DFT results

At the DFT (r2SCAN) level, the Mn3Fe(010) surface in Pmmm shows a surface energy per unit area of 1.84 J m⁻².